Calculated properties

We ran r2SCAN with spin–orbit coupling on Sr4N2HBr (R-3m) and found that its hole-band spin splitting is 0.00 meV, its spin-splitting parameter α of the valence band is 0.00 eV Å, its spin splitting Δ_CB is 0.00 meV and its k-linear conduction-band spin-splitting coefficient is 0.00 eV Å.
When Sr2Ac3PaN6 (C2/m) is calculated with r2SCAN with spin–orbit coupling, the hole-band spin splitting is 0.00 meV, the spin-splitting parameter α of the valence band is 0.00 eV Å, the spin splitting Δ_CB is 0.00 meV and the k-linear conduction-band spin-splitting coefficient is 0.00 eV Å.
We ran r2SCAN with spin–orbit coupling on PdN2F2 (C2/m) and found that its hole-band spin splitting is 0.00 meV, its spin-splitting parameter α of the valence band is 0.00 eV Å, its spin splitting Δ_CB is 0.00 meV and its k-linear conduction-band spin-splitting coefficient is 0.00 eV Å.
When CaMg(HAsO4)2·2H2O (P-1) is calculated with r2SCAN with spin–orbit coupling, the hole-band spin splitting is 0.00 meV, the spin-splitting parameter α of the valence band is 0.00 eV Å, the spin splitting Δ_CB is 0.00 meV and the k-linear conduction-band spin-splitting coefficient is 0.00 eV Å.
When CsCaAsO4 (P21/m) is calculated with r2SCAN with spin–orbit coupling, the hole-band spin splitting is 0.00 meV, the spin-splitting parameter α of the valence band is 0.00 eV Å, the spin splitting Δ_CB is 0.00 meV and the k-linear conduction-band spin-splitting coefficient is 0.00 eV Å.
We ran r2SCAN with spin–orbit coupling on ZnAl2Te4 (Fd-3m) and found that its hole-band spin splitting is 0.00 meV, its spin-splitting parameter α of the valence band is 0.00 eV Å, its spin splitting Δ_CB is 0.00 meV and its k-linear conduction-band spin-splitting coefficient is 0.00 eV Å.
When Ba2SrSnSe4 (P2/m) is calculated with r2SCAN with spin–orbit coupling, the hole-band spin splitting is 0.00 meV, the spin-splitting parameter α of the valence band is 0.00 eV Å, the spin splitting Δ_CB is 0.00 meV and the k-linear conduction-band spin-splitting coefficient is 0.00 eV Å.
We ran r2SCAN with spin–orbit coupling on RaPbF6 (R-3) and found that its hole-band spin splitting is 0.00 meV, its spin-splitting parameter α of the valence band is 0.00 eV Å, its spin splitting Δ_CB is 0.00 meV and its k-linear conduction-band spin-splitting coefficient is 0.00 eV Å.
We ran r2SCAN with spin–orbit coupling on C14H10O6U (C2/m) and found that its hole-band spin splitting is 0.00 meV, its spin-splitting parameter α of the valence band is 0.00 eV Å, its spin splitting Δ_CB is 0.00 meV and its k-linear conduction-band spin-splitting coefficient is 0.00 eV Å.
When C8H24Cl2N2Si4 (P21/c) is calculated with r2SCAN with spin–orbit coupling, the hole-band spin splitting is 0.00 meV, the spin-splitting parameter α of the valence band is 0.00 eV Å, the spin splitting Δ_CB is 0.00 meV and the k-linear conduction-band spin-splitting coefficient is 0.00 eV Å.
We ran r2SCAN with spin–orbit coupling on KNaAl2H8 (R-3m) and found that its hole-band spin splitting is 0.00 meV, its spin-splitting parameter α of the valence band is 0.00 eV Å, its spin splitting Δ_CB is 0.00 meV and its k-linear conduction-band spin-splitting coefficient is 0.00 eV Å.
When LiAsO3 (C2/c) is calculated with r2SCAN with spin–orbit coupling, the hole-band spin splitting is 0.00 meV, the spin-splitting parameter α of the valence band is 0.00 eV Å, the spin splitting Δ_CB is 0.00 meV and the k-linear conduction-band spin-splitting coefficient is 0.00 eV Å.
We ran r2SCAN with spin–orbit coupling on PdAl2Cl8 (P21/c) and found that its hole-band spin splitting is 0.00 meV, its spin-splitting parameter α of the valence band is 0.00 eV Å, its spin splitting Δ_CB is 0.00 meV and its k-linear conduction-band spin-splitting coefficient is 0.00 eV Å.
We ran r2SCAN with spin–orbit coupling on K2HgSiS4 (C2) and found that its hole-band spin splitting is 7 meV, its spin-splitting parameter α of the valence band is 0.11 eV Å and its spin splitting Δ_CB is 0.00 meV.
We ran r2SCAN with spin–orbit coupling on LiCaMoO4Cl (P21/m) and found that its hole-band spin splitting is 0.00 meV, its spin-splitting parameter α of the valence band is 0.00 eV Å, its spin splitting Δ_CB is 0.00 meV and its k-linear conduction-band spin-splitting coefficient is 0.00 eV Å.
We ran r2SCAN with spin–orbit coupling on RbYS2 (R-3m) and found that its hole-band spin splitting is 0.00 meV, its spin-splitting parameter α of the valence band is 0.00 eV Å, its spin splitting Δ_CB is 0.00 meV and its k-linear conduction-band spin-splitting coefficient is 0.00 eV Å.
We ran r2SCAN with spin–orbit coupling on Ce4HfO10 (R-3m) and found that its hole-band spin splitting is 0.00 meV, its spin-splitting parameter α of the valence band is 0.00 eV Å, its spin splitting Δ_CB is 0.00 meV and its k-linear conduction-band spin-splitting coefficient is 0.00 eV Å.
When LiMgBrCl2 (P21/m) is calculated with r2SCAN with spin–orbit coupling, the hole-band spin splitting is 0.00 meV, the spin-splitting parameter α of the valence band is 0.00 eV Å, the spin splitting Δ_CB is 0.00 meV and the k-linear conduction-band spin-splitting coefficient is 0.00 eV Å.
When Sc3RhO6 (R-3) is calculated with r2SCAN with spin–orbit coupling, the hole-band spin splitting is 0.00 meV, the spin-splitting parameter α of the valence band is 0.00 eV Å, the spin splitting Δ_CB is 0.00 meV and the k-linear conduction-band spin-splitting coefficient is 0.00 eV Å.
We ran r2SCAN with spin–orbit coupling on Cs5RbCl6 (C2/m) and found that its hole-band spin splitting is 0.00 meV, its spin-splitting parameter α of the valence band is 0.00 eV Å, its spin splitting Δ_CB is 0.00 meV and its k-linear conduction-band spin-splitting coefficient is 0.00 eV Å.
When AcBr2F (R3m) is calculated with r2SCAN with spin–orbit coupling, the hole-band spin splitting is 0.00 meV and the spin splitting Δ_CB is 0.00 meV.
We ran r2SCAN with spin–orbit coupling on Ca2BiAt (R-3m) and found that its hole-band spin splitting is 0.00 meV, its spin-splitting parameter α of the valence band is 0.00 eV Å, its spin splitting Δ_CB is 0.00 meV and its k-linear conduction-band spin-splitting coefficient is 0.00 eV Å.
We ran r2SCAN with spin–orbit coupling on ZrH2Se (R3m) and found that its hole-band spin splitting is 55 meV, its spin-splitting parameter α of the valence band is 0.50 eV Å and its spin splitting Δ_CB is 37 meV.
When CdGe2Br6 (C2/m) is calculated with r2SCAN with spin–orbit coupling, the hole-band spin splitting is 0.00 meV, the spin-splitting parameter α of the valence band is 0.00 eV Å, the spin splitting Δ_CB is 0.00 meV and the k-linear conduction-band spin-splitting coefficient is 0.00 eV Å.